Calculated properties

Compound; System; Functional; Remark; Result
pristine Ru(0001); "reaction [C5H5N]* + Ru(tmm)(CO)3 → [C5H5N]Ru(tmm)(CO)2* + CO (Ru(tmm)(CO)3 = tricarbonyl(trimethylenemethane)ruthenium) at a full inhibitor layer of pyridine (bound by pyridine → pyridine*; 2.5 per nm²), lateral cell area 1.57 nm², under 10 Pa of gas"; transition-state theory on r²SCAN+rVV10; "not checked against measurements; an unconfirmed saddle; with estimated vibrations"; "log10 of the net turnover frequency in s⁻¹ at 150 °C, neglecting competing reactions -13.5; log10 of the net turnover frequency in s⁻¹ at 250 °C, neglecting competing reactions -11.2; log10 of the net turnover frequency in s⁻¹ at 350 °C, neglecting competing reactions -9.6"
amorphous HfO2 surface bearing 6.7 OH groups per nm²; reaction O-H* + MoOF4 → O-MoF4(OH)*, lateral cell area 1.19 nm², under 10 Pa of gas; transition-state theory on HSE06-D3(BJ)//r²SCAN+rVV10; "r2SCAN+rVV10 missed its lab check on sticking probabilities; a higher saddle may lie on the way; includes a rearrangement of the surface; one patch of a glass that a learned potential made; other bonds change too; the adsorbed molecule has a nearly broken bond; the product can fall back, so it assumes a further step that takes 1 s; the saddle may be that of another motion; with estimated vibrations"; "log10 of the net turnover frequency in s⁻¹ at 150 °C, neglecting competing reactions -15.0; log10 of the net turnover frequency in s⁻¹ at 250 °C, neglecting competing reactions -12.3; log10 of the net turnover frequency in s⁻¹ at 350 °C, neglecting competing reactions -10.4; log10 of the net turnover frequency in s⁻¹ at 450 °C, neglecting competing reactions -9.1"
amorphous SiO2 surface bearing 4.1 OH groups per nm²; "reaction MoF6 → MoF5* + F* at a full inhibitor layer of butylphosphonic acid (bound by BuPO3H2 + OH* → PC4H10O3* + H2O; 3.4 per nm²), lateral cell area 1.45 nm², under 10 Pa of gas"; transition-state theory on optB88-vdW//r²SCAN+rVV10; "not checked against measurements; an unconfirmed saddle; one patch of a glass that a learned potential made; the product can fall back, so it assumes a further step that takes 1 s; the slab has a lower form; with estimated vibrations"; "log10 of the net turnover frequency in s⁻¹ at 250 °C, neglecting competing reactions -15.5; log10 of the net turnover frequency in s⁻¹ at 400 °C, neglecting competing reactions -14.8; log10 of the net turnover frequency in s⁻¹ at 550 °C, neglecting competing reactions -14.3"
β-Si3N4(0001) with 6.0 × 10¹⁴ cm⁻² OH and 6.0 × 10¹⁴ cm⁻² NH; "reaction O-H* + MoO2Cl2 → O-MoO2Cl* + HCl at a full inhibitor layer of (dimethylamino)trimethylsilane (bound by SiMe3(NMe2) + H* → SiC3H9* + C2H7N; 2.0 per nm²), lateral cell area 1.50 nm², under 10 Pa of gas"; transition-state theory on r²SCAN+rVV10; "not checked against measurements; from a constrained structure, not a true saddle; the slab has a lower form; with estimated vibrations"; "log10 of the net turnover frequency in s⁻¹ at 250 °C, neglecting competing reactions -7.7; log10 of the net turnover frequency in s⁻¹ at 400 °C, neglecting competing reactions -6.1; log10 of the net turnover frequency in s⁻¹ at 550 °C, neglecting competing reactions -5.0"
pristine W(110); "reaction [S]* + HfCp2Cl2 → Cl* + [S]Hf(C5H5)2Cl* (HfCp2Cl2 = dichlorobis(cyclopentadienyl)hafnium) at a full inhibitor layer of butanethiol (bound by BuSH → C4H9* + S* + ½ H2; 2.7 per nm²), lateral cell area 1.48 nm², under 10 Pa of gas"; transition-state theory on optB88-vdW//r²SCAN+rVV10; "not checked against measurements; from a constrained structure, not a true saddle; the product can fall back, so it assumes a further step that takes 1 s; the separated products may be too high; with estimated vibrations"; "log10 of the net turnover frequency in s⁻¹ at 150 °C, neglecting competing reactions -12.1; log10 of the net turnover frequency in s⁻¹ at 250 °C, neglecting competing reactions -12.6; log10 of the net turnover frequency in s⁻¹ at 350 °C, neglecting competing reactions -13.0"
amorphous Al2O3 surface bearing 7.2 OH groups per nm²; "reaction MoCl5 → MoCl4* + Cl* at a full inhibitor layer of trichloro(propyl)silane (bound by Si(nPr)Cl3 + H* → SiC3H7Cl2* + HCl; 2.7 per nm²), less one molecule per cell,, lateral cell area 1.11 nm², under 10 Pa of gas"; transition-state theory on HSE06-D3(BJ)//r²SCAN+rVV10; "not checked against measurements; one patch of a glass that a learned potential made; the product can fall back, so it assumes a further step that takes 1 s; the slab has a lower form; with estimated vibrations"; "log10 of the net turnover frequency in s⁻¹ at 250 °C, neglecting competing reactions -8.6; log10 of the net turnover frequency in s⁻¹ at 400 °C, neglecting competing reactions -9.2; log10 of the net turnover frequency in s⁻¹ at 550 °C, neglecting competing reactions -10.0"